First-principles data

## monoclinic HfO2 (space group P2_1/c), Te_O, on O bonded to 4 Hf at 2.20 Å on average, magnetization 0 μB per cell at charge +4 and 1 μB per cell at charge +3
DD-r²SCAN results
remark: it has rearranged away from the named sites; one charge is never the lowest (negative U); an unsure charge correction; the host also self-traps holes; such values missed their lab check
emission linewidth at 0 K for hole capture by the +3 charge state: 0.55 eV

## H-terminated Si(100)-(2×1), one H per dimer atom, etch step (*Ge)2(*SiH)SiH + HCl(g) → (*Ge)2SiHCl + *SiH2 (HCl breaking the Si-Si dimer bond; Ge in place of two of the site's Si neighbours), lateral cell area of 1.18 nm²
r²SCAN+rVV10 results
zero-point vibrational energy correction to the barrier from the adsorbed state: -0.05 eV
zero-point energy correction to the transition-state energy, relative to the separated reactants: -0.02 eV
zero-point energy change upon adsorption prior to reaction: 0.02 eV
zero-point energy correction to the reaction energy, from separated reactants to product: 0.07 eV

## β-Si3N4(0001) with 6.0 OH and 6.0 NH per nm², dimethylbis(methylcyclopentadienyl)hafnium adsorbed, 1.50 nm² cell, gas at 10 Pa
transition-state theory on r²SCAN+rVV10 results
remark: not checked against measurements; the slab has a lower form
log10 θeq of the intact molecule at 250 °C, neglecting reactions: -7.3

## HfZrO4 (space group P-1), P_Zr, chemically ordered alloy
r2SCAN meta-GGA results
phosphorus Bader net charge at a total defect charge of +1: 3.84 e
phosphorus Bader net charge at a total defect charge of -1: 2.32 e

## loss of one H atom from adsorbed CH3NCH to the Ru(0001) surface, leaving CH3NC* and H*
r²SCAN+rVV10//rev-vdW-DF2 results
remark: not checked against measurements
ΔE of reaction with adsorbates at infinite separation: -0.02 eV

## the reaction N2* → 2 N* on Mo(110) precovered with 16.9 Si per nm², 1.12 nm² cell
r²SCAN+rVV10//rev-vdW-DF2 results
remark: not checked against measurements
ΔE of reaction with adsorbates at infinite separation: -1.76 eV

## O interstitial in an amorphous In-Zn mixed oxide (In:Zn = 1:2 by moles of metal), charge -2, as an oxide ion, with O bonded to Zn at 2.00 Å, Zn at 2.00 Å, Zn at 2.07 Å, Zn at 2.08 Å
r2SCAN meta-GGA results
remark: a learned potential made the glass
wavenumber of the highest harmonic normal mode of the defect in a frozen host: 510 cm^-1
Bader charge on that O atom: -1.25 e

## gaseous W(CO)5(N2)⁻, doublet, in loosely held pieces, anion of: pentacarbonyl(dinitrogen)tungsten
ωB97X-D3(BJ) results
stockholder (Hirshfeld) charge on W: -0.06 e
unpaired spin population on tungsten from Hirshfeld analysis: 0.36

## gas-phase dissociative electron attachment e⁻ + GaMe(NEt2) → GaMe + NEt2⁻
ωB97M-V//ωB97X-D3(BJ) results
remark: not checked against measurements
thermodynamic energy threshold E_thr at 0 K: 0.76 eV

## Si dangling bond (three O back bonds) near the SiO2/Si(001) interface (model 2), 2.6 Å into the amorphous SiO2 from interface 1, total charge 0, reaction: Si-H + H2O → Si-OH + H2
r2SCAN meta-GGA results
remark: one path at one site in one model; not checked against measurements
reactant-state energy measured from the neutral passivated site and a gas-phase H2O molecule at infinite separation: -0.28 eV
saddle-point energy measured from the neutral passivated site and a gas-phase H2O molecule at infinite separation: 1.52 eV

## N_O defect in a-Ga-Zn-O (Ga/Zn = 1/1), oxygen position formerly bound to one gallium (1.83 Å) and three zinc atoms (1.97, 2.07, 2.31 Å)
HISS results
remark: a learned potential made the glass; not checked against measurements, and a related check on crystals missed; one site in one model
(+1/-1) defect level below the bottom of the conduction band: 1.73 eV
(+1/-1) defect level above the top of the valence band: 2.03 eV

## HNMe2 adsorbed on Ir(111), with a quarter layer of O in fcc hollows (2×2), not dissociated, surface concentration 0.98E14 cm-2
vdW-DF2 results
remark: not checked against measurements
Ead (negative values indicate attraction to the surface): -1.22 eV

## CoSi (space group P213), Pt on Si's site
r²SCAN + defect scattering theory results
remark: not checked against measurements; only the initial slope, as a whole at.% may add far less; may not be converged with the cell's size; it's magnetic in only some functionals
dρ_0/dc (c → 0): 796 μΩ cm per at.%

## polar orthorhombic (Pca21) Hf0.5Zr0.5O2 with Ca on 3.12% of the cation sites and compensating vacancies on 1.56% of the O sites, (111) film at -2% biaxial strain, one quasi-random Zr16Hf15CaO63 cell, single domain, axis 1 the long one and 3 along the polarization as counted from fluorite
r²SCAN+rVV10 results
clamped-ion piezoelectric stress constant e33: 0.60 C/m²
ion-relaxation contribution to e33: -2.49 C/m²
elastic stiffness coefficient C33, clamped-ion contribution: 452 GPa

## As-doped 3C-SiC (F-43m, 7.6×10²⁰ cm⁻³, 1.56% of Si sites substituted), periodic charge-neutral doping, pristine r2SCAN lattice constants, SOC not included
r2SCAN meta-GGA results
remark: not checked against measurements
Fermi level position above the conduction band edge of the undoped host in the rigid-band approximation (RBA) at the same electron count: 0.421 eV
rigid-band density of states at the Fermi level of the undoped host at the same electron concentration: 2.9e+21 per eV per cm³

## NiSi (space group Pnma), free-standing 1.11 nm thick (001) film, 16 atomic layers, Si termination top and bottom, bulk-truncated d12(Si–Ni) = 0.59 Å
r2SCAN meta-GGA results
remark: not checked against measurements
per-atom excess energy E_exc vs. bulk (0 K): 0.273 eV per atom
excess energy normalized by the nominal surface area at 0 K: 2.05 J/m²

## otherwise H-covered 4H-SiC(0001) with bilayer steps, reaction SiCl3CH3(g) → SiCl2CH3* + Cl* (dissociative adsorption; SiCl2CH3 goes to the C atom and Cl to the Si atom) at an atom of a step's edge and a top atom bonded to it (bare C and bare Si), 2.62 nm² cell
rev-vdW-DF2//r²SCAN+rVV10 results
remark: r2SCAN+rVV10 missed its lab check on barriers
activation energy from the adsorbed state: 0.34 eV
transition-state energy relative to the separated reactants: -0.34 eV
reverse barrier: 1.53 eV
overall energy barrier (largest rise from any state to a later one): 0.34 eV

## a-SiO2 with a surface OH coverage of 4.1 per nm², tetrakis(dimethylamido)hafnium adsorbed on a full inhibitor layer of acetic acid (bound by AcOH + OH* → C2H3O2* + H2O; 3.4 per nm²), lateral cell area: 1.45 nm²
HSE06-D3(BJ)//r²SCAN+rVV10 results
remark: not checked against measurements; one patch of a glass that a learned potential made; the slab has a lower form
molecular adsorption energy (negative if bound): -0.97 eV

## bare Cu(111), ordered monolayer of the sulfonic acid C10H5F17O3S (R-SO3H → RSO3* + ½ H2, R = 1H,1H,2H,2H-perfluorodecyl), 2.6 molecules per nm², 1 per cell
rev-vdW-DF2 results
remark: this kind of calculation missed its lab check; such tilts were far too large
tilt angle of the tails relative to the surface normal: 49 °

## clean C54-TiSi2(001), Cl atom (bonded to Si, and to Ti of the surface; one of 2 alike) of intact adsorbed SiHCl3, coverage = 0.64/nm2
r²SCAN ΔSCF on r²SCAN+rVV10 geometries results
remark: its lab check passed, but had no case like this; the thin slab distorts; the surface is metastable, as it has a lower form; at best metastable, as a reacted form is lower
Cl 2p3/2 binding energy (referenced to the Fermi level, calibrated to one measured line): 201.13 eV

## unsupported 6-cation-layer ZrO2 (110) slab cleaved from the tetragonal P42/nmc phase, symmetry-constrained bare 1×2 slab, indexed to a 3.6 × 3.6 × 5.2 Å cell
HSE06 on r²SCAN+rVV10 geometries results
remark: not checked against measurements; keeps its phase only while its symmetry is held; the k-mesh can miss a band edge
electron affinity (EA) based on the bulk conduction band edge, averaged over the top and bottom surfaces: 3.44 eV

## clean TiN(100) surface, reaction Ru(EtCp)2 → C14H17Ru* + H* (by C-H scission, on the surface's metal atoms; Ru(EtCp)2 = bis(ethylcyclopentadienyl)ruthenium) at a full inhibitor layer of butanethiol (bound by BuSH → C4H9S* + ½ H2; 5.6 per nm²), less one molecule per cell,, lateral cell area: 1.78 nm²
rev-vdW-DF2//r²SCAN+rVV10 results
remark: not checked against measurements; from a constrained structure, not a true saddle; the inhibitors move aside, over an unknown barrier; the reference layer relaxed to a lower form
transition-state energy relative to the separated reactants: 2.55 eV
activation barrier from the adsorbed state: 3.11 eV
ETS(inhibited) − ETS(uninhibited), each at its best site: 2.06 eV

## gaseous MoF(NH2)⁺, quartet, cation of: amidofluoromolybdenum
ωB97X-D3(BJ) results
zero-point energy EZP: 0.737 eV
ω_min (harmonic): 162 cm^-1
harmonic wavenumber of the highest-frequency mode: 3565 cm^-1

## reaction of the SiO2 model cluster Si(OH)F2-OSi(OH)3 with HF2⁻ and NH4⁺ in water that breaks the Si–O bond, reactants plus 3 explicit H2O, preformed etchant complex conc. 1 M, associative mechanism
LC-ωPBE-D3(BJ)/SMD//B3LYP-D4 results
remark: this method missed its lab check
overall free-energy barrier ΔG‡ (25 °C, largest climb from the reactants or any earlier minimum): 39.4 kJ mol⁻¹
lg(k/s⁻¹) per bond from Eyring theory at 25 °C and c(preassociated etchant) = 1 mol/L: 5.9